Calculated properties

4H-SiC (P63mc), Mg on Si's site next to P on Si's site, 4H polytype, charge +1, spin 1, on the quasi-cubic site of Si and the quasi-cubic site of Si, about C1 symmetry, nucleus: C with 4 Si at 1.88 to 1.90 Å, 2.88 Å from the atom with the most spin; r2SCAN on HSE06 geometries (remark: in a test radical the isotropic part was over 25% off the all-electron value); A_iso(¹³C) 8.47 MHz; ¹³C anisotropic hyperfine parameter b (A∥ = a + 2b) 4.33 MHz
bare Ta(110) surface, C atom (in C3H9Si; bonded to 3 H and Si) of reacted SiHMe3 (split into C3H9Si (on Ta) and H (on Ta)), coverage 0.81 per nm²; RPBE ΔSCF on r2SCAN+rVV10 geometries (remark: not checked against measurements; other products may be lower); core-level C 1s binding-energy shift (relative to C bonded to 3 H and Si in gaseous SiHMe3, after adding the adsorbate-free surface's work function) -1.35 eV
β-trisilicon tetranitride, Nb(Si); DD-RSH-CAM (remark: the carriers may be the host's own; a charge may not be stable; a further charge may be stable; this method missed its lab check); lower end of the stable charge-state range -5 e
gas-phase dissociative electron attachment e⁻ + SiCl3(hfac) → SiCl2(hfac)⁻ + Cl, hfac: hexafluoroacetylacetonato; ωB97M-V//ωB97X-D3(BJ) (remark: not checked against measurements); thermochemical threshold at 0 K 0.24 eV
B2H6 on an otherwise clean Ti(0001) surface, coverage 0.84 per nm², reacted: split into BH2 (on Ti), BH3 (on Ti) and H (on Ti), 3 B-H bonds opened; rev-vdW-DF2 (remark: the same calculation in r2SCAN+rVV10 missed its lab check; the program warned about an electronic state); adsorption energy of the reacted state relative to the gas-phase molecule (negative if exothermic) -4.62 eV
amorphous In2O3, O atom (bonded to 3 In; 3.57 Å from the defect) at interstitial H (charge +1; as a hydroxyl; nearest metals In at 2.6 Å, In at 2.7 Å, In at 3.1 Å, In at 3.3 Å and In at 3.4 Å); LAK on r2SCAN geometries (remark: such values missed their lab check; a learned potential made the glass; includes a lasting rearrangement of the glass); ¹⁷O NMR quadrupolar coupling parameter C_Q -3.23 MHz
gaseous In(OiPr), name: isopropoxoindium; binary-encounter-Bethe (BEB) theory on G0W0 levels//ωB97X-D3(BJ) (remark: not checked against measurements); 10 eV total electron ionisation (EI) cross-section 0.294 Å²; 12 eV total electron ionisation (EI) cross-section 1.01 Å²; 15 eV total electron ionisation (EI) cross-section 2.62 Å²; 20 eV total electron ionisation (EI) cross-section 5.86 Å²; 30 eV total electron ionisation (EI) cross-section 10.5 Å²; 50 eV total electron ionisation (EI) cross-section 14.4 Å²
the aqueous cleavage of the Si-Si bond of Si(OH)3-SiH2CH3 (a cluster model of carbon-doped silicon) by water, 3 further explicit waters, in pure water, associative path; ωB97M-V/SMD//B3LYP-D4 (remark: this method missed its lab check); ΔE‡_elec(gas) contribution to ΔG‡ (25 °C) 83.1 kJ mol⁻¹; contribution of implicit solvation to the free energy of activation at 25 °C -14.7 kJ mol⁻¹; ΔZPE term of the free-energy barrier ΔG‡ at 25 °C 7.8 kJ mol⁻¹; ΔH‡_thermal (25 °C, excl. ZPE) -3.9 kJ mol⁻¹; entropy term (-TΔS) of the free energy barrier at 25 °C 50.2 kJ mol⁻¹
zinc(II) selenide, (Cl(Se)–Li(Zn)) defect complex, charge 0, C3v symmetry; HSE06 at r2SCAN's lattice; Li-Cl bond distance at the defect in the 64-site cell with one k-point 2.515 Å
aluminium nitride, Mn(Al), charge 0, spin 2, about C3v symmetry, nucleus: Al with 4 N at 1.89 to 1.90 Å, 3.06 Å from the atom with the most spin, mean of 3 alike; DD-PBE0 on HSE06 geometries; e²qQ/h of ²⁷Al 1.76 MHz; Voronoi spin population of the atom 0.003 electrons
Zr2Al2O7 in non-crystalline form, reaction Al-O + H2 → Al-H + H-O of one molecule with one Al-O bond, at one 1.73 Å bond picked as typical, with the attacked Al bonded to 4 O, and the leaving O to 2 Al and 1 Zr at angles of 117° and 130° to the bond; rev-vdW-DF2 on r2SCAN+rVV10 geometries (remark: barely checked against measurements; a learned potential made the glass; other bonds change too; probably about 0.2 eV too low, to judge by coupled cluster on molecules; the search is unsure in glasses with a metal; the attacked bond doesn't fully break); transition-state energy relative to the gas-phase molecule and pristine glass 2.30 eV
organosilicate glass (SiCOH) with CH2 as a quarter of its bridges (modelled as Si32C16O48H32), reaction Si-C + HBr → Si-Br + H-C of one molecule with one Si-C bond, at one 1.87 Å bond picked for a low transition state, with the attacked Si bonded to 2 O and 2 C, and the leaving C to 2 H and 2 Si at angles of 108°, 108° and 120° to the bond, in the product; r2SCAN+rVV10 (remark: the glass is a bond-switching model); Bader charge on the attacked Si atom 3.00 e; net Bader charge on the departing C -0.76 e; Bader charge of the bromine from the molecule -0.70 e; transferred-H Bader charge 0.05 e
dimerized Si(100) (2×1) with a single F chemisorbed on every dimer atom, recoil ejection of Si from the surface, kick along the outward normal to the Si atom, which has 4 Si-Si bonds to the surface and lies 2.71 Å below the highest atom, 1.18 nm² cell at 0 K, one trajectory after a recoil of 13.61 eV; r2SCAN molecular dynamics; magnetization integrated over the atomic spheres of the Si at 5.68 fs 0.00 Bohr magnetons; magnetization integrated over the atomic spheres of the Si at 11.96 fs 0.00 Bohr magnetons; magnetization integrated over the atomic spheres of the Si at 17.87 fs 0.00 Bohr magnetons; magnetization integrated over the atomic spheres of the Si at 25.79 fs 0.00 Bohr magnetons; magnetization integrated over the atomic spheres of the Si at 34.72 fs 0.02 Bohr magnetons; magnetization integrated over the atomic spheres of the Si at 44.52 fs 0.03 Bohr magnetons
Hf2Si2O5N2 in non-crystalline form, reaction Si-O + HCl → Si-Cl + H-O of one molecule with one Si-O bond, mean over 3 typical bonds; PBE0-D3(BJ) on r2SCAN+rVV10 geometries (remark: the same calculation in r2SCAN+rVV10 missed its lab check on reaction energies; a learned potential made the glass; the search is unsure in glasses with a metal; many such bonds gave no path; at some sites the attacked bond doesn't fully break); ΔrE relative to the infinitely separated molecule and glass, negative if exoergic 1.99 eV
gas-phase protolysis Ir(acac)(CO)2 + (CH3)2NNH2 → Ir(CH3N(CH3)NH)(CO)2 + Hacac, Hacac: acetylacetone (enol), acac: acetylacetonate; PBE0-D3(BJ)//ωB97X-D3(BJ) (remark: the same calculation in ωB97M-V missed its lab check on transition metals' reaction enthalpies); enthalpy of reaction at 298 K 58.9 kJ mol⁻¹
polar orthorhombic Hf0.5Zr0.5O2 (space group Pca2_1) with 6.25% of the cations replaced by Ba and 6.25% by W, stress-free, one quasi-random Hf14Zr14Ba2W2O64 cell; r2SCAN+rVV10 (remark: not checked against measurements; uncertain, as one strain is very soft); BH 154 GPa; isotropic aggregate shear modulus, (GV + GR)/2 82 GPa
clean (001) face of TiSi2 in the C54 structure, surface Ti atom (bonded to 8 Si, and to Cl and Sn of the adsorbate; level with the adsorbate-free surface's top heavy atom; one of 2 alike) beside reacted SnCl4 (split into Cl2Sn (on Si and Ti) and 2 × Cl (on Ti)), coverage 0.64 per nm²; r2SCAN on r2SCAN+rVV10 geometries (remark: the thin slab distorts; the surface is metastable, as it has a lower form; other products may be lower); Bader atomic charge q(Ti) in the electronic ground state 1.36 e; QTAIM charge of Ti in the presence of the core hole, including the hole's charge 0.95 e
Ba-doped monoclinic HfO2 (P21/c) with Ba on 6.25% of cation sites and charge-compensating vacancies on 3.12% of O sites, clamped to the polar phase's (001) plane at -2% biaxial strain, in its own lowest orientation, one quasi-random Hf30Ba2O62 cell; r2SCAN+rVV10 (remark: not checked against measurements; the monoclinic phase is strongly distorted); total energy relative to the ferroelectric orthorhombic (Pca2_1) film 20.6 meV per formula unit
gaseous RuF3(OH), name: trifluoro(hydroxo)ruthenium; binary-encounter-Bethe (BEB) theory on G0W0 levels//ωB97X-D3(BJ) (remark: not checked against measurements; a ground state's spin is unsure); 15 eV total electron ionisation (EI) cross-section 0.340 Å²; 20 eV total electron ionisation (EI) cross-section 2.10 Å²; 30 eV total electron ionisation (EI) cross-section 5.24 Å²; 50 eV total electron ionisation (EI) cross-section 8.45 Å²; 70 eV total electron ionisation (EI) cross-section 9.74 Å²; 100 eV total electron ionisation (EI) cross-section 10.3 Å²
amorphous In-Ga oxide (In:Ga = 1:5), In atom (bonded to 5 O; 2.61 Å from the defect) at an O vacancy holding two H (charge +2; as one H on metal and a hydroxyl; the missing O was bonded to 3 Ga; nearest metals Ga at 1.9 Å, Ga at 1.9 Å, Ga at 3.1 Å, Ga at 3.8 Å and Ga at 3.9 Å); r2SCAN (remark: not checked against measurements; a learned potential made the glass; without the cell's charged background, about 0.2 eV higher per unit of positive charge; with the core hole its sign may differ); initial-state chemical shift of the In 1s binding energy from its mean in the defect-free film 0.71 eV; In 1s BE shift (initial state only, same atom, defective minus pristine) 0.24 eV
H_fcc/Ru(0001) at θ_H = 1, N atom (in a molecule with no bond to the surface; bonded to 2 C and Si; one of 2 alike) of intact adsorbed SiMe2(NMe2)2, coverage 0.99 per nm²; r2SCAN+rVV10 (remark: at best metastable, as a reacted form is lower); length of the N–C bond 1.46 Å; length of the N–Si bond 1.76 Å; height above the topmost non-hydrogen atom of the adsorbate-free surface 3.5 Å
amorphous indium gallium zinc oxide with an atomic ratio of In:Ga:Zn = 3:2:1, In atom (bonded to 6 O; 3.85 Å from the defect) at an O vacancy holding two H (charge 0; as two H on metals; the missing O was bonded to 2 In and 1 Ga; nearest metals Ga at 2.0 Å, In at 2.0 Å, In at 2.2 Å, Ga at 3.2 Å and Ga at 3.4 Å); HSE06 on r2SCAN geometries (remark: such values missed their lab check, which had only other elements; a learned potential made the glass); C_Q(¹¹⁵In) -124 MHz
C substituting for Si at the coincidence interface of tetragonal MoSi2(110) with bcc Ta(110), one solute atom per 1.06 nm², matched at 3:7 surface cells, rotated by 24.7°, Ta strained by 1.4% and -3.1%; r2SCAN (remark: not checked against measurements; an idealized interface, with no sites tried inside the Ta; the conductor would break within itself first); bulk-to-free-surface segregation energy of a substitutional solute, bulk MoSi2 to MoSi2 fracture surface (negative ⇒ segregation favoured) -1.61 eV
pristine p(2×2)-reconstructed Ge(100) with buckled dimers, N atom (bonded to H and 2 C, and to Ge of the surface) of intact adsorbed HNMe2, coverage 0.78 per nm²; PBEsol ΔSCF on r2SCAN+rVV10 geometries; N 1s core-level binding energy (CLBE, from the surface's pre-adsorption vacuum level, aligned to one measured peak) 405.66 eV
HfO2(-111) (monoclinic, hydroxylated, terminal OH 2.3/nm², bridging OH 2.3/nm²), band of the bend of CH bonded to two C and Hf (mixed with the C-C stretch of CH bonded to two C and Hf; the 4th highest in wavenumber of 6 such; 4 modes per cell) at the reacting site after the step O-H* + HfCp2Cl2 → O-Hf(C5H5)2Cl* + HCl, 1.3 nm² cell; PBEsol (remark: such values missed their lab check in r2SCAN+rVV10; the product may have lower forms); ω_harm (intensity-weighted mean) 1010 cm^-1
amorphous InGaZnO4, Zn atom (with a share of the trapped electrons; neighbours O at 1.97 and 2.03 Å; nearest metal Zn at 2.47 Å; 1.23 Å from the defect) at an O vacancy with one H 2.7 Å away (charge -1; as H on metal; the missing O was bonded to 1 In and 2 Zn; the metals nearest to the vacant site are Zn at 1.2 Å, Zn at 1.8 Å, In at 2.3 Å, Ga at 2.9 Å and Ga at 2.9 Å); LAK ΔSCF on r2SCAN geometries (remark: not checked against measurements; a learned potential made the glass; metals trap two of the electrons, and in HSE06 such forms are almost never as stable as charge +1; without the cell's charged background, about 0.2 eV higher per unit of positive charge); Zn 2p core-level shift (CLS) from the mean Zn binding energy in the pristine film 0.50 eV
Se-substituted 3C-SiC (F-43m, 1.56% of the C sublattice, dopant concentration 7.6×10²⁰ cm⁻³), periodic array of neutral dopants, at the undoped r2SCAN lattice, no spin-orbit coupling; LAK on r2SCAN geometries (remark: not checked against measurements); EF relative to the CB edge (undoped host, equal number of excess electrons, jellium countercharge) 0.631 eV
Au substituting for Ru in amorphous Ru80P20, mean over sites; r2SCAN (remark: a learned potential made the glass); QTAIM charge of Au -0.41 e; Bader atomic volume of Au 16.8 Å^3; magnetic moment of Au 0 Bohr magnetons; NN distance around Au 2.49 Å
beta-gallia (C2/m), Pd(Ga), charge 0, spin 1/2, on the Ga site with 6 O at a mean 2.00 Å, about C1 symmetry, nucleus: Ga with 6 O at 1.89 to 2.10 Å, 3.08 Å from the atom with the most spin; r2SCAN on HSE06 geometries; nuclear quadrupole coupling constant (NQCC) of gallium-69 -9.62 MHz; Voronoi spin population of the atom 0.000 electrons
the gas-phase protolysis SiI(OCH3)3 + HI → SiI2(OCH3)2 + CH3OH; transition-state theory with Eckart tunneling on r2SCAN-D4//ωB97X-D3(BJ) (remark: the same calculation in ωB97M-V missed its lab check on rates); log10 of the bimolecular rate constant in cm³/(molecule·s) at 100 °C (high-pressure limit) -25.7; log10 of the bimolecular rate constant in cm³/(molecule·s) at 200 °C (high-pressure limit) -23.2; log10 of the bimolecular rate constant in cm³/(molecule·s) at 300 °C (high-pressure limit) -21.6; log10 of the bimolecular rate constant in cm³/(molecule·s) at 400 °C (high-pressure limit) -20.4
the gas-phase protolysis TaBr2F3 + HF → TaBrF4 + HBr; transition-state theory with Eckart tunneling on r2SCAN-D4//ωB97X-D3(BJ) (remark: the same calculation in ωB97M-V missed its lab check on rates; overstated, as the saddle lies below the reactants); log10 of the bimolecular rate constant in cm³/(molecule·s) at 100 °C (high-pressure limit) -10.3; log10 of the bimolecular rate constant in cm³/(molecule·s) at 200 °C (high-pressure limit) -10.9; log10 of the bimolecular rate constant in cm³/(molecule·s) at 300 °C (high-pressure limit) -11.2; log10 of the bimolecular rate constant in cm³/(molecule·s) at 400 °C (high-pressure limit) -11.5
rutile GeO2 (P42/mnm), vacancy on O's site, neutral, averaged over directions; r2SCAN + T-matrix and Boltzmann transport (remark: this method missed its lab check; a lower structure may have been missed; this charge state may not be the stable one); defect density required to reduce the lattice thermal conductivity by 10% at room temperature 1.9e+19 cm^-3; defect density required to reduce the lattice thermal conductivity by 50% at room temperature 3e+20 cm^-3